DFT results

| crystal | space group | measured | functional | remark | total magnetic moment per atom [Bohr magnetons per atom] |
|---|---|---|---|---|---|
| CdTe<sub>5</sub>Zn<sub>4</sub> | I-4 | - | HSE06 | - | 0.00 |
| CuPZr<sub>4</sub> | P4/mcc | - | PBEsol | - | 0.00 |
| Cr<sub>3</sub>InMg<sub>2</sub>S<sub>8</sub> | R-3m | - | r2SCAN | - | 0.00 |
| Ba3Ga3N5 | C2/c | - | r2SCAN+rVV10 | - | 0.00 |
| ZrSi2O6 | C2/c | - | r2SCANh | - | 0.00 |
| NbO<sub>7</sub>Sb<sub>3</sub> | P-1 | - | r2SCAN+rVV10 | - | 0.00 |
| Ca2Rh2Al | Immm | - | r2SCAN | - | 0.00 |
| CaPd<sub>4</sub>Te<sub>2</sub> | P4<sub>2</sub>/mnm | - | r2SCAN | - | 0.00 |
| Ba<sub>2</sub>H<sub>6</sub>MnO<sub>6</sub> | P2<sub>1</sub>/c | - | r2SCAN+U | - | 0.00 |
| O<sub>8</sub>TlV<sub>4</sub> | Cm | - | r2SCAN+U | - | 0.38 |
| Cs2SiSe4 | C2/m | - | r2SCAN+rVV10 | - | 0.00 |
| LuTiTaO6 | P21/c | - | r2SCANh | - | 0.00 |
| BiNbTi<sub>2</sub> | P4<sub>2</sub>/mmc | - | r2SCAN+rVV10 | - | 0.44 |
| Bi<sub>4</sub>La<sub>5</sub>Se | Immm | - | PBEsol | - | 0.00 |
| Al<sub>4</sub>W | Cmmm | - | PBEsol | - | 0.00 |
| Sc<sub>3</sub>Te<sub>6</sub>Tl<sub>2</sub> | C2/m | - | r2SCAN+rVV10 | - | 0.00 |
| CHfZr<sub>2</sub> | R-3m | - | r2SCAN | - | 0.00 |
| Rh<sub>4</sub>Ru | R-3m | - | r2SCAN | - | 0.00 |
| Al<sub>6</sub>Ba<sub>2</sub>O<sub>11</sub> | Pnnm | - | PBE0 | - | 0.00 |
| MnPt<sub>2</sub>Se<sub>6</sub> | P-31m | - | r2SCAN | - | 0.00 |
| In4AsP3 | Amm2 | - | B3LYP | - | 0.00 |
| Sc<sub>2</sub>SiTe | I4<sub>1</sub>/amd | - | HSE06 | - | 0.00 |
| Lu<sub>3</sub>S<sub>2</sub>Se | P-3m1 | - | r2SCAN | - | 0.00 |
| B<sub>6</sub>Na | Pm-3m | - | PBEsol | - | 0.00 |
| Au<sub>2</sub>Pd<sub>5</sub>Sn | I4/mmm | - | r2SCAN+rVV10 | - | 0.00 |
| CoNb<sub>3</sub>Se<sub>6</sub> | P6<sub>3</sub>22 | - | r2SCAN | - | 0.00 |
| Aurivillius-phase BaBi<sub>2</sub>Nb<sub>2</sub>O<sub>9</sub> | - | - | r2SCAN+rVV10 | - | 0.00 |
| BaMg<sub>3</sub>Zn<sub>2</sub> | P6/mmm | - | r2SCAN | - | 0.00 |
| IrLa<sub>4</sub> | I4<sub>1</sub>/amd | - | optB86b-vdW | - | 0.00 |
| CFe<sub>2</sub> | Pnnm | CFe2 (ε): saturation moment per atom 1.15 μB | OFR2 | - | 1.14 |
| Er2Fe3Al | R-3m | - | r2SCAN | 4f moments left out | 0.00 |
| LiIn3Sb2Te2 | P-4m2 | - | r2SCAN+rVV10 | - | 0.00 |